Q: What does rev-vdW-DF2 give for TiMnTe4 [C2/m] (+0.8% biaxial strain in the (100) plane)?
A: The volume is 26 Å3/atom.

Task: estimate the PBEsol result for CaSc2Pt3 [P4/mmm] (uniaxial [001] strain of -1.5%).
Answer: volume 18 Å3/atom

Q: What does PBEsol give for Pb3Sn2SSe4 [R3m]?
A: The volume is 27 Å3/atom.

Task: estimate the HISS result for La4InSbSe2 [P2/m].
Answer: volume 32 Å3/atom